Crystal; Symmetry; Method; Result
ScSbTe; P4/nmm; PET-OMAD-S (machine-learned potential); bulk modulus B_0 66 GPa
Li2UF8; I4/mmm; DFT-HSE06; "density 4.846 g/cm3; avg. NN distance r_NN 2.129 angstrom; a-axis length 5.230 angstrom; unit cell dimension c 10.12 angstrom; average Li-site bond length (8 nearest neighbors) 2.262 angstrom"